Calculated properties

compound; space group; case; functional; remark; highest optical phonon frequency at Γ [1/cm]
IrPtNi2Al4; I4mm; -; MACE-MPA-0 (machine-learned potential); without LO-TO splitting; 329
VMnCoNi; Pmmm; -; r2SCAN meta-GGA; "doubtful: it relaxed to a cell whose proportions differ from the given one's by over 8%; without LO-TO splitting"; 304
ZrFeH; Pmma; -; DFT (PBEsol); without LO-TO splitting; 1433
Fe5SnAl4; P4/mmm; -; SevenNet-l3i5 (machine-learned potential); without LO-TO splitting; 333
CuGa2SbSe2; I-4m2; -; PET-MAD-S 1.6 (machine-learned potential); without LO-TO splitting; 237
TiTa15; Pm-3m; -; DFT (PBEsol); without LO-TO splitting; 192
Pt5Zn; P4/mmm; -; HSEsol; without LO-TO splitting; 219
C5H5I3GaN; P21/c; -; rVV10; without LO-TO splitting; 3116
As2S2Se; R3m; -; rev-vdW-DF2; without LO-TO splitting; 303
Sc3ZrNi2; P4/mmm; -; DFT (PBEsol); without LO-TO splitting; 255
Ta6ZnAu; P4/mmm; -; PET-OMAD-S (machine-learned potential); without LO-TO splitting; 185
Ga4Al3As7; C2; C2 order with 62% unlike pairs; SevenNet-0+D3(BJ) (machine-learned potential); without LO-TO splitting; 321
K4Na2AsBi; P-6m2; -; PET-MAD-S 1.6 (machine-learned potential); without LO-TO splitting; 168
C6Cl2N2S4; P21/c; at 6 GPa; rVV10; without LO-TO splitting; 1541
LaBiO2; R-3m; -; MACE-MPA-0 (machine-learned potential); without LO-TO splitting; 463
NiAg2Cu4; R3m; -; EAM (force field); without LO-TO splitting; 261